DFT results

| Formula | Case | Functional | Remark | Result |
|---|---|---|---|---|
| clean Cu(100) | ordered monolayer of the sulfonic acid C18H38O3S (R-SO3H → RSO3* + ½ H2, R = octadecyl), 4.51 molecules per nm², 2 per cell | rev-vdW-DF2 | not checked against measurements | per-molecule reaction energy ΔEr (from the uncoated surface and gaseous reactant, ΔEr < 0 favorable) -2.83 eV; grafting energy per unit area from the vapour onto the ungrafted surface (negative = favourable) -12.8 eV/nm²; substrate work function before coating 4.81 eV |
| clean Mo(110) | ordered monolayer of the amine C6H7N (R-NH2 → RNH2*, R = phenyl), 4.77 molecules per nm², 2 per cell | rev-vdW-DF2 | not checked against measurements | per-molecule reaction energy ΔEr (from the uncoated surface and gaseous reactant, ΔEr < 0 favorable) -1.05 eV; grafting energy per unit area from the vapour onto the ungrafted surface (negative = favourable) -5.0 eV/nm²; substrate work function before coating 4.84 eV |
| bare TiN(100) | ordered monolayer of the thiol C2H6S (R-SH → RS* + ½ H2, R = ethyl), 3.2 molecules per nm², 2 per cell | rev-vdW-DF2 | not checked against measurements | per-molecule reaction energy ΔEr (from the uncoated surface and gaseous reactant, ΔEr < 0 favorable) -1.25 eV; grafting energy per unit area from the vapour onto the ungrafted surface (negative = favourable) -4.0 eV/nm²; substrate work function before coating 3.18 eV |
| bare Cu₂O(111) surface | ordered monolayer of the carboxylic acid C11H5F17O2 (R-COOH → RCOO* + H*, R = 1H,1H,2H,2H-perfluorodecyl, H* on a surface anion), 1.61 molecules per nm², 1 per cell | r²SCAN+rVV10 on rev-vdW-DF2 geometries | not checked against measurements; a non-stoichiometric surface may be more stable; protons moved, so the layer isn't quite the equation's product; includes a rearrangement of the surface; the reference surface relaxed to a lower form | per-molecule reaction energy ΔEr (from the uncoated surface and gaseous reactant, ΔEr < 0 favorable) -2.40 eV |
| clean Au(111) | ordered monolayer of the thiol C11H25NS (R-SH → RS* + ½ H2, R = 11-aminoundecyl), 4.58 molecules per nm², 1 per cell | optB88-vdW on rev-vdW-DF2 geometries | not checked against measurements; without the metal adatoms that real thiolates bind; without the herringbone reconstruction | per-molecule reaction energy ΔEr (from the uncoated surface and gaseous reactant, ΔEr < 0 favorable) -1.91 eV |
| bare monoclinic HfO2(-111) | ordered monolayer of the alcohol C12H26O (R-OH → RO* + H*, R = dodecyl, H* on a surface anion), 4.58 molecules per nm², 2 per cell | optB88-vdW on rev-vdW-DF2 geometries | not checked against measurements; protons moved, so the layer isn't quite the equation's product | per-molecule reaction energy ΔEr (from the uncoated surface and gaseous reactant, ΔEr < 0 favorable) -2.76 eV |
| bare W(110) | ordered monolayer of the phosphonic acid C12H11O3P (R-PO(OH)2 → RPO3H* + ½ H2, R = biphenyl-4-yl), 3.54 molecules per nm², 1 per cell | BEEF-vdW on rev-vdW-DF2 geometries | not checked against measurements | per-molecule reaction energy ΔEr (from the uncoated surface and gaseous reactant, ΔEr < 0 favorable) -2.79 eV; substrate work function before coating 5.05 eV |
| (0001) face of α-quartz (SiO₂) carrying 9.7 geminal silanol groups per square nanometre | ordered monolayer of the aminosilane C15H35NSi (O-H* + R-SiMe2(NMe2) → O-SiMe2R* + HNMe2, R = undecyl), 1.95 molecules per nm², 2 per cell | BEEF-vdW on rev-vdW-DF2 geometries | not checked against measurements | per-molecule reaction energy ΔEr (from the uncoated surface and gaseous reactant, ΔEr < 0 favorable) -1.22 eV |
| adsorbate-free α-Al₂O₃(0001) | ordered monolayer of the carboxylic acid C3H6O2 (R-COOH → RCOO* + H*, R = ethyl, H* on a surface anion), 5.11 molecules per nm², 1 per cell | BEEF-vdW on rev-vdW-DF2 geometries | not checked against measurements | per-molecule reaction energy ΔEr (from the uncoated surface and gaseous reactant, ΔEr < 0 favorable) -2.02 eV |
| bare Ru(0001) | ordered monolayer of the phosphonic acid C12H24F3O3P (R-PO(OH)2 → RPO3H* + ½ H2, R = 12,12,12-trifluorododecyl), 3.17 molecules per nm², 1 per cell | rev-vdW-DF2 | not checked against measurements | per-molecule reaction energy ΔEr (from the uncoated surface and gaseous reactant, ΔEr < 0 favorable) -2.94 eV; grafting energy per unit area from the vapour onto the ungrafted surface (negative = favourable) -9.3 eV/nm²; substrate work function before coating 5.34 eV |
| Si(100)-(2×1), with one H on each dimer atom | ordered monolayer of the alkyne C6H10 (Si-H* + R-C≡CH → Si-CH=CHR*, R = butyl), 3.38 molecules per nm², 2 per cell | optB88-vdW on rev-vdW-DF2 geometries | not checked against measurements | per-molecule reaction energy ΔEr (from the uncoated surface and gaseous reactant, ΔEr < 0 favorable) -2.43 eV |
| bare (101)-oriented anatase TiO₂ substrate | ordered monolayer of the thiol C12H10S (R-SH → RS* + H*, R = biphenyl-4-yl, H* on a surface anion), 2.58 molecules per nm², 1 per cell | r²SCAN+rVV10 on rev-vdW-DF2 geometries | not checked against measurements | per-molecule reaction energy ΔEr (from the uncoated surface and gaseous reactant, ΔEr < 0 favorable) -1.51 eV |